First-principles data

At the r2SCAN+rVV10 level, a slab model of the monoclinic Hf$_{0.5}$Zr$_{0.5}$O$_{2}$ (001) surface (P21/c, free-standing, 8 cation layers) (alternately stacked hafnium and zirconium planes, uncoated) (remark: not checked against measurements) shows a surface stress σ$_{s}$ parallel to the 5.11 Å side of the cell (+ tensile, − compressive) of 2.92 N/m, a surface stress perpendicular to the 5.11 Å cell edge (tensile positive) of 4.20 N/m and a surface shear stress magnitude along the 5.11 Å cell vector of 5.46 N/m.